First-principles data

formula	symmetry	system	theory	remark	result
breithauptite (NiSb)	P63/mmc, No. 194	(10-11)-oriented single crystal, current direction [-12-10], completely diffuse boundary scattering at the surfaces	r²SCAN + a Boltzmann size-effect model	not checked against measurements; its bulk resistivity comes from a calculation that missed its lab check	square-wire resistivity at 295 K (5 nm wide) 31.0 μΩ cm; square-wire resistivity at 295 K (10 nm wide) 19.1 μΩ cm; square-wire resistivity at 295 K (20 nm wide) 13.2 μΩ cm
gas-phase dissociative ionization e⁻ + Co(CO)2(NO)(CNMe) → Co(CO)2(NO)⁺ + CNMe + 2 e⁻	-	CNMe: methyl isocyanide	B2GP-PLYP-D3(BJ)//ωB97X-D3(BJ)	not checked against measurements	thermochemical threshold energy at 0 K 9.11 eV
amorphous HfO2 surface bearing 6.7 OH groups per nm²	-	reaction C4H12NOSi* + H2 → C4H13NOSi + H* at a full inhibitor layer of bis(dimethylamino)dimethylsilane (bound by SiMe2(NMe2)2 + H* → SiC4H12N* + C2H7N; 1.7 per nm²), 1.19 nm² supercell, gas pressure 10 Pa	transition-state theory on r²SCAN+rVV10	this method missed its lab check on layers' densities and losses; one patch of a glass that a learned potential made	Arrhenius activation energy of the reaction from the adsorbed state (250 °C) 1.46 eV; log10 of the prefactor of the reaction from the adsorbed state in s⁻¹ (250 °C) 8.8; log10 of the rate constant of the reaction from the adsorbed state in s⁻¹ (250 °C) -5.3; log10 of the reverse rate constant in s⁻¹ (250 °C) 8.1; Arrhenius activation energy of desorption of the gaseous product (250 °C) 1.51 eV; log10 of the prefactor of desorption of the gaseous product in s⁻¹ (250 °C) 19.3
wurtzite GaN	P63mc	Al on Ga's site next to a vacancy of Ga, charge 0, spin 3/2, about Cs symmetry, nucleus: Ga with 4 N at 1.91 to 1.96 Å, 3.83 Å from the atom with the most spin, mean of 2 alike	DD-PBE0 on HSE06 geometries	-	net spin on the atom (in its Voronoi cell) -0.004 electrons